Calculated properties

We ran MACE-MPA-0 (machine-learned potential) on a two-dimensional crystal of BiInSe3 and found that its lowest zone-centre optic mode frequency (negative when imaginary) is 18.72 cm⁻¹.
We ran WC on Ta3ZrC4 (#65) and found that its density of states within about 0.2 eV of the Fermi energy is 0.307 states/eV per atom.
When Zn3SeTe2 (#36) ((001) biaxial strain, ε = +4.5%) is calculated with Stillinger-Weber (force field), the V/N is 28 Å³/atom.
When MnHgTe2 (#160) is calculated with DFT (PBE) (remark: not the ground state; doubtful), the density of states within about 0.2 eV of the Fermi energy is 0.144 states/eV per atom and the DOS spin polarization near EF is -18.21 %.
When Sc2BiAlO6 (R3) is calculated with DFT (PBE), the hole conductivity effective mass (directional harmonic mean) is 2.042 m₀.
We ran DFT (PBE) on SrAl2TiO6 (#155) (in the unit cell of SrAl2ZrO6) and found that its computed Eg is 1.9 eV.
We ran vdW-DF-cx+U on Li2PtP2O7 (Imma) and found that its computed Eg is 0.9 eV.
When SnS2 (tin disulfide) (#87) (-0.75% [001] uniaxial strain) is calculated with SevenNet-0 (machine-learned potential), the V/N is 28 Å³/atom.
When ZrTiTa2Si4 (Pmm2) (on the lattice of ZrTiV2Si4) is calculated with AM05, the density of states within about 0.2 eV of the Fermi energy is 0.472 states/eV per atom.
We ran SCAN on Ba2AlNbO6 (barium aluminum niobate) (#123) (in the unit cell of Ba2FeNbO6) and found that its computed Eg is 0.7 eV.
When WTiO4 (Cmmm) (+2% biaxial strain in the (010) plane) is calculated with TPSS, the density of states within about 0.2 eV of the Fermi energy is 0.640 states/eV per atom.
We ran DFT (PBEsol) on Be2MgZn2O5 (#8) ((001) biaxial strain, ε = +1.5%) and found that its me* is 0.35 m₀.
When Si3C (#160) (-1.5% [1-100] uniaxial strain) is calculated with GFN1-xTB (tight binding), the density of states within about 0.2 eV of the Fermi energy is 0.121 states/eV per atom, the total energy per atom referenced to zero strain is 1.940 meV/atom and the σ_uniaxial (tensile > 0) is -2.338 GPa.
When Ag2TaNbO6 (R3) (+3% biaxial strain in the (0001) plane) is calculated with optB86b-vdW (remark: doubtful), the hole conductivity effective mass (directional harmonic mean) is 2.522 m₀.
When NbMoV2S8 (#47) is calculated with DFT (PBE), the E_f is -0.7 eV atom⁻¹.
When TiW3O8 (#10) is calculated with DFT (PBEsol), the mean W-site bond distance (CN = 6) is 2.013 angstrom.